DFT results

Compound, Symmetry, System, Method, Remark, Surface energy σ [J m⁻²]
yttrium scandate (YScO3), "Pnma, #62", "(001) surface plane, 5.4 Å thick", r2SCAN, -, 1.55
Cu5Ni(100) slab, "C2/m, #12", 7.5 Å thick, MEAM (force field), -, 1.44
CrIr5, Cmmm, "(010) surface, 11.4 Å film", PBEsol, -, 3.12
Sb2SrZn(100) slab, "I4/mmm, #139", 6.5 Å thick, PET-OMat-S (machine-learned potential), -, 0.52
ZrTiSi4, Pmma, "(100) surface, 7.2 Å film", LDA, doubtful: it includes the strain energy of another functional's geometry, 1.89
AsIrZr(10-10) slab, "P-62m, #189", 22.7 Å thick, r2SCAN, doubtful: it includes the strain energy of another functional's geometry, 1.71
Au4Pd3Y(100) slab, "Immm, #71", 9.9 Å thick, GAM, doubtful: it includes the strain energy of another functional's geometry, 1.04
Ag7Al(100) slab, "I4/mmm, #139", 8.1 Å thick, PBEsol, -, 1.16
Br3ClGeRb2(100) slab, "Immm, #71", 12.9 Å thick, HSE06, -, 0.12
Ni2PdTi3(101) slab, "P4/mmm, #123", 10.8 Å thick, rMS-RPBEl, doubtful: it includes the strain energy of another functional's geometry, 2.07
LaPtPdIn, P63mc, "(10-10) surface, 8.0 Å film", HSE06, doubtful: it includes the strain energy of another functional's geometry, 1.35
PdRhTi4(110) slab, "P4/mmm, #123", 8.6 Å thick, r2SCAN, -, 2.16